crystal	space group	system	method	remark	result
Br-covered Ti(0001) (0.8 Br atoms per nm² on the terrace)	-	etch step *TiBr2 + *Br → TiBr3(g) (the Ti is an adatom, and takes Br from the terrace), 1.19 nm² cell	r2SCAN+rVV10	other bonds change too; r2SCAN+rVV10's magnetism here may be an artefact	Ti-Br separation at the saddle point (bond formed in the reaction) 3.39 Å; Ti–Br separation at the saddle point (shortest of 3 bonds broken in the reaction) 2.65 Å; Ti–Br separation at the saddle point (longest of 3 bonds broken in the reaction) 3.80 Å; lower bound on the imaginary frequency of the transition state 39 cm⁻¹
indium gallium zinc oxide (InGaZnO4)	P2/m	diffusion of interstitial B, with its cations ordered, path: the lowest for long-range travel along one line, charge +3	DFT-PBEsol	a rival form or path lies close; not checked against measurements	migration volume ΔVm = ∂Em/∂P 2.6 Å3; strain derivative of the migration barrier for biaxial strain in the (001) plane (tensile positive) -15 meV/%; strain sensitivity of the diffusion (migration) barrier, ∂Em/∂ε, uniaxial stress along [100], tension positive -27 meV/%
the gas-phase reaction ZnMe(acac) → ZnMe + acac	-	acac: acetylacetonato	ωB97M(2)//PBE0-D3(BJ)	not checked against measurements	BDE at 298 K 416.0 kJ mol⁻¹
amorphous SiO2 with 4.1 OH per nm²	-	reaction O-H* + Hf(NEtMe)4 → O-Hf(NEtMe)3* + HNEtMe (Hf(NEtMe)4 = tetrakis(ethylmethylamido)hafnium) at a full inhibitor layer of acetic acid (bound by AcOH + OH* → C2H3O2* + H2O; 3.4 per nm²), 1.45 nm² cell	optB88-vdW//r2SCAN+rVV10	not checked against measurements; one patch of a glass that a learned potential made; the slab has a lower form	energy of the adsorbed products relative to the separated reactants -1.40 eV; ΔE_rxn (separated reactants → separated products) -1.24 eV
the reaction Rh(MeCp)* → Rh(cyclo[C(CH2)CHCHCHCH])* + H* on Rh(111)	-	-	optB88-vdW//rev-vdW-DF2	this method puts whole depositions too far uphill	reaction energy with each species adsorbed separately -0.08 eV
clean TiN(100)	-	reaction MoF6 → MoF5* + F* at a full inhibitor layer of aniline (bound by aniline → C6H6N* + ½ H2; 4.5 per nm²), less one molecule per cell,, 1.78 nm² cell	r2SCAN+rVV10	not checked against measurements; from a constrained structure, not a true saddle; the top may be a constrained point on the way into the layer	ETS relative to the separated reactants -1.51 eV; change in transition-state energy on inhibition, inhibited minus uninhibited, most favourable site on each surface 3.05 eV
an isolated pair of neutral F and Te atoms	-	lowest electronic state found, relative to the separate atoms	scalar-relativistic r2SCAN	not checked against measurements	pair potential V(r) at r = 0.2 Å 8547.4 eV; pair potential V(r) at r = 0.25 Å 5262.6 eV; pair potential V(r) at r = 0.3 Å 3468.7 eV; pair potential V(r) at r = 0.35 Å 2417.3 eV; pair potential V(r) at r = 0.4 Å 1736.2 eV; pair potential V(r) at r = 0.45 Å 1259.7 eV
Al at a Sc site of the [1-10] Σ3 (112) symmetric tilt grain boundary in ordered L1_2 Al3Sc	-	substituting on the most open Sc site, one antisite atom per 1.64 nm²	DFT (r2SCAN)	not checked against measurements	solute binding energy relative to a substitutional site in bulk Al3Sc, negative if bound -1.72 eV
amorphous InGaZnO4 capped with amorphous SiO2	-	O atom (bonded to 1 Ga at 1.83 Å, 1 Zn at 2.03 Å and 1 In at 2.15 Å; 2.7 Å from the defect's centre; 3.9 Å into the amorphous InGaZnO4 from the interface) at an O vacancy with added H (charge +3; 1.8 Å into the amorphous InGaZnO4 from the interface) in a stack	PBEsol ΔSCF on HSE06 geometries	atoms' shifts narrowly missed their lab check; one small model of the interface; includes a wider rearrangement of the stack; atoms move off their sites; the passivant doesn't stay bonded at the defect	O 1s binding energy shift relative to the average inside the defect-free amorphous InGaZnO4 0.39 eV; initial-state contribution to the O 1s core-level shift relative to the mean line position inside defect-free amorphous InGaZnO4 0.43 eV; final-state contribution to the O 1s core-level shift relative to the mean line inside defect-free amorphous InGaZnO4 -0.04 eV
cobalt monosilicide (CoSi)	P2_13	freestanding 1.31-nm-thick (100)-oriented thin film, 24 atomic layers, both faces Co/Si-terminated and cut 0.87 Å above the next Co/Si layer, 300 K, current along the less conductive in-plane <100> axis	PBEsol on rescaled r2SCAN geometries	not checked against measurements; functionals differ widely on its moments	ballistic conductance per unit width at E − EF = -0.2 eV 4.24 G₀/nm; ballistic conductance per unit width at E − EF = -0.1 eV 3.46 G₀/nm; ballistic conductance per unit width at E − EF = +0.1 eV 4.65 G₀/nm; ballistic conductance per unit width at E − EF = +0.2 eV 3.53 G₀/nm
C out-diffusion at Si-terminated IrSi(011)	-	axes b < a < c, 1.3 C atoms/nm², from its most stable site 2.15 to 4.3 Å deep to that up to 2.15 Å deep	BEEF-vdW + harmonic transition-state theory on rescaled rev-vdW-DF2 geometries and vibrations	not checked against measurements; a whole plane shifted sideways, so it may depend on the slab's size	common logarithm of the first-order rate constant (s⁻¹) at 200 °C -2.2; common logarithm of the first-order rate constant (s⁻¹) at 300 °C 0.4; common logarithm of the first-order rate constant (s⁻¹) at 400 °C 2.3
self-trapped holes (a peroxide at charge +2) in amorphous In-Ga-Zn oxide (In:Ga:Zn = 1:1:2)	-	Fermi level at the conduction band minimum, against the perfect film	hybrid DFT (HSE06)	a learned potential made the glass; not checked against measurements, and a related check on crystals missed	standard deviation over sites at the top of the valence band of the formation energy (charge +2) 0.20 eV
amorphous 4:1:1 indium-gallium-zinc oxide	-	O atom (bonded to 3 In; 3.88 Å from the defect) at an O vacancy holding two H (charge +2; as one H on metal and a hydroxyl; the missing O was bonded to 2 In, 1 Ga and 1 Zn; nearest metals In at 1.6 Å, Ga at 2.4 Å, In at 2.5 Å, Zn at 2.8 Å and In at 3.7 Å)	HSE06 on r2SCAN geometries	such values missed their lab check; a learned potential made the glass	¹⁷O quadrupole coupling constant (C_Q) 4.19 MHz
SiMe3(NMe2) adsorbed on GaN(0001), with OH on three in four of the top Ga atoms and H2O on the rest	-	coverage 0.95 per nm², intact	HSE06-D3//r2SCAN+rVV10	not checked against measurements; the slab has an unscreened polarization field; the surface is metastable, as it has a lower form; at best metastable, as a reacted form is lower in r2SCAN+rVV10	adsorbate binding energy Eb (more negative = stronger binding) -0.67 eV
the gas-phase ion-pair formation e⁻ + MnOCl2 → MnOCl⁺ (rearranged) + Cl⁻ + e⁻	-	-	ωB97M-V//ωB97X-D3(BJ)	not checked against measurements; unsure, as CCSD(T) disagrees; a ground state's spin is unsure	0 K thermochemical threshold energy 9.00 eV
self-trapped holes (a peroxide at charge +2) in amorphous In-Ga-Zn oxide (In:Ga:Zn = 1:4:1)	-	on atoms within a few Å of an O site at the top of the valence band, originally bonded to Ga at 1.80 Å, In at 2.07 Å, Zn at 2.09 Å, Fermi level at the conduction band minimum, against the perfect film	HSE06 (relaxed in HSE06)	a learned potential made the glass; not checked against measurements, and a related check on crystals missed; one site in one model; includes a lasting rearrangement of the glass	formation energy in charge state +2 3.89 eV; formation energy in charge state +1 2.49 eV